First-principles data

yttrium orthotantalate [P21], neutral yttrium self-interstitial (Y_i), 24-atom simulation cell by PBE → net spin magnetization integrated over the cell 1 μ_B, maximum local spin moment 0.172 μ_B